First-principles data

amorphous HfO$_{2}$ with 2 F substituted for each O at 2.5 per nm², from the bare surface, recoil ejection of HfF from the surface, Hf at z$_{top}$ − 2.83 Å (z$_{top}$ = highest atom), HfF kicked as one unit along the outward normal with its shared ligands, bonded to the surface via 3 Hf-O, 3 Hf-F and 1 F-Hf, A = 1.19 nm², T = 0 K, 17.96 eV recoil, single trajectory, fragment = kicked atoms + ligands that went with them − any that came off
functional: r2SCAN molecular dynamics
remark: may be off, as the trajectory didn't conserve energy well; a learned potential made the glass
Δz$_{frag}$ at t = 151.44 fs: 3.53 Å
Δz$_{frag}$ at t = 198.04 fs: 4.02 Å
Δz$_{frag}$ at t = 262.64 fs: 4.51 Å
Δz$_{frag}$ at t = 310.01 fs: 5.02 Å
Δz$_{frag}$ at t = 361.48 fs: 5.51 Å